Simulation summary

crystal & symmetry & method & largest atomic moment [μB] & magnetisation [T] \\
\hline
Cr3O8 & P-1 & hybrid DFT (HSE06) & 1.62 & 0.00 \\